HSE gives CaCuPtSi₂ (space group I4̄m2) (biaxially strained by +1.2% in the (001) plane) a lowest optical-branch frequency at the BZ center (negative for an imaginary mode) of 82.54 cm⁻¹.

GGA-PBEsol predicts that RhPt (space group P4/mmm) has a lowest optical-branch frequency at the BZ center (negative for an imaginary mode) of 165.2 cm⁻¹.

GGA-PBEsol predicts that SnTaNbO₆ (space group Cm) ((001)-plane biaxial strain: +1%, cell clamped out of plane) has a lowest optical-branch frequency at the BZ center (negative for an imaginary mode) of -75.39 cm⁻¹.

LDA+SOC predicts that CaMgSbH (space group P4/nmm) (on the lattice of CaMgBiH) has a lowest optical-branch frequency at the BZ center (negative for an imaginary mode) of 87.29 cm⁻¹.

GGA-PBEsol gives Sc₂InAlN₄ (space group P4mm) a lowest optical-branch frequency at the BZ center (negative for an imaginary mode) of -103.6 cm⁻¹.

HISS gives Ba₃Sr (space group P6̄m2) a lowest optical-branch frequency at the BZ center (negative for an imaginary mode) of 18.71 cm⁻¹.

GGA-PBEsol gives Hf2Al (space group P63/mmc) a lowest optical-branch frequency at the BZ center (negative for an imaginary mode) of 78.81 cm⁻¹.

optB88-vdW predicts that NiAuIn (space group F4̄3m) has a lowest optical-branch frequency at the BZ center (negative for an imaginary mode) of 120.6 cm⁻¹.

GGA-PBEsol gives NbV₅Sn₂ (space group P4̄m2) a lowest optical-branch frequency at the BZ center (negative for an imaginary mode) of 90.43 cm⁻¹.

rigid-ion Morse (force field) predicts that Zn₂GeO₄ (zinc germanate) (space group I4̄2m) (at the lattice parameters of Zn₂SiO₄) has a lowest optical-branch frequency at the BZ center (negative for an imaginary mode) of 191.4 cm⁻¹.

GGA-PBEsol gives Ta₄WV (space group P4/mmm) a lowest optical-branch frequency at the BZ center (negative for an imaginary mode) of 50.45 cm⁻¹, a ρph(300 K) in the ab plane of 14.69 uOhm cm, a c-axis electron-phonon resistivity at room temperature of 26.16 uOhm cm, an e-ph coupling constant of 0.758 and an electronic MFP λe (T = 300 K) of 3.899 nm.

GGA-PBEsol gives CsI₂ (space group C2/m) (biaxially strained by +1% in the (100) plane) a lowest optical-branch frequency at the BZ center (negative for an imaginary mode) of 10.69 cm⁻¹, an average ε∞ of 4.516 and a directionally averaged long-wavelength refractive index of 2.125.

r2SCAN+D3(BJ) gives IrOI₂ (space group Immm) a lowest optical-branch frequency at the BZ center (negative for an imaginary mode) of 57.59 cm⁻¹.

GGA-PBEsol predicts that AgTaO3 (space group C2/m) (+1.6% biaxial strain in the (010) plane) has a lowest optical-branch frequency at the BZ center (negative for an imaginary mode) of 40.11 cm⁻¹, an average ε∞ of 5.115 and a directionally averaged long-wavelength refractive index of 2.262.

PET-OMat-S+D3(BJ) (machine-learned potential) gives LaSbO₄ (lanthanum orthoantimonate) (space group C2/c) (remark: doubtful) a lowest optical-branch frequency at the BZ center (negative for an imaginary mode) of 79.39 cm⁻¹.

SevenNet-0 (machine-learned potential) gives Na2Cu2ZrS4 (space group C2/m) a lowest optical-branch frequency at the BZ center (negative for an imaginary mode) of 66.43 cm⁻¹.